| compound | space group | system | functional | remark | result |
|---|---|---|---|---|---|
| C14 Al2Hf | No. 194 | interstitial helium (He_{i}) | r2SCAN meta-GGA | - | binding energy of one added He atom -3.68 eV; volume that one added He atom takes up 8.3 Å³; change of the cell's net moment with one He atom added 0.00 μB |
| Tc4ScGe2 | No. 136 | interstitial helium (He_{i}) | r2SCAN meta-GGA | in a cell of 28 atoms | binding energy of one added He atom -2.20 eV; volume that one added He atom takes up 5.1 Å³ |
| VNa3O4 | No. 62 | interstitial helium (He_{i}) | r2SCAN meta-GGA | in a cell of 32 atoms | binding energy of one added He atom -0.19 eV; volume that one added He atom takes up 3.4 Å³ |
| Pt6Pd2NaSi6 | No. 35 | interstitial helium (He_{i}) | r2SCAN meta-GGA | in a cell of 15 atoms | binding energy of one added He atom -0.36 eV; volume that one added He atom takes up 1.5 Å³ |
| Ta4Zr4N11 | No. 2 | interstitial helium (He_{i}) | r2SCAN meta-GGA | in a cell of 19 atoms | binding energy of one added He atom -0.24 eV; volume that one added He atom takes up 1.5 Å³ |
| Nb2O5 | No. 62 | interstitial helium (He_{i}) | r2SCAN meta-GGA | - | binding energy of one added He atom -0.43 eV; volume that one added He atom takes up 2.8 Å³; change of the cell's net moment with one He atom added 0.00 μB |
| V6Sc4C9 | No. 10 | interstitial helium (He_{i}) | r2SCAN meta-GGA | - | binding energy of one added He atom -2.10 eV; volume that one added He atom takes up 3.6 Å³; change of the cell's net moment with one He atom added 0.00 μB |
| Zr3AsN3 | No. 162 | interstitial helium (He_{i}) | r2SCAN meta-GGA | - | binding energy of one added He atom -0.35 eV; volume that one added He atom takes up 0.9 Å³; change of the cell's net moment with one He atom added 0.00 μB |
| Nb4Zr2Lu4GeC8 | No. 10 | interstitial helium (He_{i}) | r2SCAN meta-GGA | in a cell of 38 atoms | binding energy of one added He atom -0.77 eV; volume that one added He atom takes up 4.8 Å³ |
| Hf12BaP15 | No. 189 | interstitial helium (He_{i}) | r2SCAN meta-GGA | in a cell of 28 atoms | binding energy of one added He atom -0.09 eV; volume that one added He atom takes up 2.3 Å³ |
| Ca2Sc8Pt9 | R-3m | interstitial He | r2SCAN meta-GGA | - | binding energy of one added He atom -0.86 eV; volume that one added He atom takes up 5.5 Å³; change of the cell's net moment with one He atom added 0.00 μB |
| KNaLa2V2O8 | P4mm | interstitial He | r2SCAN meta-GGA | - | binding energy of one added He atom -0.37 eV; volume that one added He atom takes up 5.4 Å³; change of the cell's net moment with one He atom added 0.00 μB |
| Hf3Sc2N6 | No. 12 | interstitial helium (He_{i}) | r2SCAN meta-GGA | - | binding energy of one added He atom -0.68 eV; volume that one added He atom takes up 1.8 Å³; change of the cell's net moment with one He atom added 0.00 μB |
| V6Sc3C8 | No. 162 | interstitial helium (He_{i}) | r2SCAN meta-GGA | - | binding energy of one added He atom -1.76 eV; volume that one added He atom takes up 5.9 Å³; change of the cell's net moment with one He atom added 0.00 μB |
| Al9O14 | C2/m | interstitial He | r2SCAN meta-GGA | - | binding energy of one added He atom -0.45 eV; volume that one added He atom takes up 2.3 Å³; change of the cell's net moment with one He atom added 0.00 μB |
| HfO2 | No. 148 | interstitial helium (He_{i}) | r2SCAN meta-GGA | in a cell of 18 atoms | binding energy of one added He atom -0.43 eV; volume that one added He atom takes up 4.0 Å³ |
| Pt5Ca | No. 191 | interstitial helium (He_{i}) | r2SCAN meta-GGA | - | binding energy of one added He atom -1.00 eV; volume that one added He atom takes up 2.7 Å³; change of the cell's net moment with one He atom added 0.00 μB |
| Al3Nb3C | No. 227 | interstitial helium (He_{i}) | r2SCAN meta-GGA | in a cell of 28 atoms | binding energy of one added He atom -3.62 eV; volume that one added He atom takes up 3.3 Å³ |
| Al13Pd7 | No. 156 | interstitial helium (He_{i}) | r2SCAN meta-GGA | in a cell of 20 atoms | binding energy of one added He atom -1.21 eV; volume that one added He atom takes up 3.8 Å³ |
| HfGe2 | Amm2 | interstitial He | r2SCAN meta-GGA | - | binding energy of one added He atom -2.26 eV; volume that one added He atom takes up 6.3 Å³; change of the cell's net moment with one He atom added 0.00 μB |
| TiAl2O5 | No. 10 | interstitial helium (He_{i}) | r2SCAN meta-GGA | - | binding energy of one added He atom -0.41 eV; volume that one added He atom takes up 2.6 Å³; change of the cell's net moment with one He atom added 0.00 μB |
| Ir3YbGe2 | No. 74 | interstitial helium (He_{i}) | r2SCAN meta-GGA | - | binding energy of one added He atom -1.42 eV; volume that one added He atom takes up 3.6 Å³; change of the cell's net moment with one He atom added 0.13 μB |
| IrFeP6 | No. 12 | interstitial helium (He_{i}) | r2SCAN meta-GGA | in a cell of 16 atoms | binding energy of one added He atom -0.16 eV; volume that one added He atom takes up 0.8 Å³ |
| NiFeP6 | No. 12 | interstitial helium (He_{i}) | r2SCAN meta-GGA | in a cell of 16 atoms | binding energy of one added He atom -0.23 eV; volume that one added He atom takes up 1.2 Å³ |
| Hf2C | No. 164 | interstitial helium (He_{i}) | r2SCAN meta-GGA | - | binding energy of one added He atom -2.09 eV; volume that one added He atom takes up 3.9 Å³; change of the cell's net moment with one He atom added 1.73 μB |
| Pt6IrTi6Ge2As5 | No. 1 | interstitial helium (He_{i}) | r2SCAN meta-GGA | in a cell of 20 atoms | binding energy of one added He atom -0.69 eV; volume that one added He atom takes up 3.0 Å³ |
| Sn4ZnPt5Pd4Sc5 | No. 160 | interstitial helium (He_{i}) | r2SCAN meta-GGA | in a cell of 19 atoms | binding energy of one added He atom -0.91 eV; volume that one added He atom takes up 4.7 Å³ |
| rutile-type ZrO2 | P42/mnm | interstitial He | r2SCAN meta-GGA | in a cell of 12 atoms | binding energy of one added He atom -1.34 eV; volume that one added He atom takes up 1.2 Å³ |
| Al8IrNi8Si2 | No. 166 | interstitial helium (He_{i}) | r2SCAN meta-GGA | - | binding energy of one added He atom -1.60 eV; volume that one added He atom takes up 3.8 Å³; change of the cell's net moment with one He atom added 0.00 μB |
| Al2Ni10Y3Ca2 | No. 44 | interstitial helium (He_{i}) | r2SCAN meta-GGA | in a cell of 17 atoms | binding energy of one added He atom -0.88 eV; volume that one added He atom takes up 3.1 Å³ |
| B2 PdAl | Pm-3m | interstitial He | r2SCAN meta-GGA | in a cell of 16 atoms | binding energy of one added He atom -4.12 eV; volume that one added He atom takes up 11.8 Å³ |
| Ta5P4 | I4/m | interstitial He | r2SCAN meta-GGA | in a cell of 18 atoms | binding energy of one added He atom -0.84 eV; volume that one added He atom takes up 4.3 Å³ |